PBEsol on r2SCAN geometries gives an Zn atom occupying an Ru site in amorphous Ru<sub>46</sub>W<sub>28</sub>N<sub>26</sub> (site-averaged) (remark: not checked against measurements; a learned potential made the glass; only 2 sites gave a value; sites were chosen for an easy hop of the host's atom) an E<sub>bind</sub> to an adjacent Ru vacancy (> 0 for attraction) of 0.35 eV.
DFT-r2SCAN gives Sb on Ru's site in amorphous Ru80P20 (mean over sites) (remark: not checked against measurements; a learned potential made the glass; sites were chosen for an easy hop of the host's atom) an E<sub>bind</sub> to an adjacent Ru vacancy (> 0 for attraction) of 0.60 eV.
RPBE on r2SCAN geometries predicts that an Re atom occupying an Ru site in amorphous Ru<sub>72</sub>B<sub>28</sub> (site-averaged) (remark: not checked against measurements; a learned potential made the glass; sites were chosen for an easy hop of the host's atom) has an E<sub>bind</sub> to an adjacent Ru vacancy (> 0 for attraction) of -0.08 eV and a barrier to jump into a neighbouring Ru vacancy of 0.86 eV.
RPBE on r2SCAN geometries predicts that an Re atom occupying an Ru site in amorphous Ru<sub>50</sub>Zr<sub>50</sub> (site-averaged) (remark: not checked against measurements; a learned potential made the glass; sites were chosen for an easy hop of the host's atom) has an E<sub>bind</sub> to an adjacent Ru vacancy (> 0 for attraction) of 0.00 eV and a barrier to jump into a neighbouring Ru vacancy of 1.20 eV.